Crystal  Space group  Method  Remark  E_form [eV atom⁻¹]  experiment
rhombohedral Ga2In2AsSb3  R3m  LDA  doubtful: it includes the strain energy of another functional's geometry  -0.1  -
trigonal ditantalum carbide (Ta2C)  P-31m  r2SCAN  -  -0.7  Ta2C (P-3m1): formation enthalpy = -210 kJ/mol (298.15 K)
TaMoCo2  Cmmm  RPA@r²SCAN  doubtful: it includes the strain energy of another functional's geometry  0.0  -
trigonal GaBNP  P3m1  r2SCAN  -  -0.1  -
monoclinic KAgO2  C2/c  r2SCAN  -  -0.8  -
monoclinic Cs2Mg2Au2Se3S  Cm  r2SCAN  -  -1.2  -
cubic MgHf3N  Pm-3m  HSE06  doubtful: it includes the strain energy of another functional's geometry  -0.6  -
spinel MgAl2Se4  -  MACE-MPA-0 (machine-learned potential)  -  -1.0  -